We ran PBEsol on the neutral Ge_Ni defect (12-fold site) in Zn2Ni6Ge [P-62m] (periodic cell with 27 atoms) and found that its density of states N(E) averaged over approximately EF ± 0.4 eV is 0.782 states/eV per atom.
We ran PET-OMAD-S+D3(BJ) (machine-learned potential) on Sc2Se3 (scandium(III) selenide) [P-3m1] and found that its shear modulus (VRH average) is 21.92 GPa, its isotropic Young's modulus in the Voigt–Reuss–Hill (VRH) scheme is 57.04 GPa, its elastic stiffness constant C11 is 103.4 GPa, its elastic stiffness constant C12 is 25.80 GPa, its elastic stiffness constant C13 is 24.55 GPa and its elastic stiffness constant C33 is 77.98 GPa.
When the (11-20) surface of BaAuSn [P-6m2] (12.2 Å film) is calculated with r2SCAN, the density of states N(E) averaged over approximately EF ± 0.2 eV is 0.747 states/eV per atom.
We ran PBEsol on the Au_Ag defect in AlAg2Ba [P63/mmc] (1 out of 16) and found that its density of states N(E) averaged over approximately EF ± 0.4 eV is 0.556 states/eV per atom.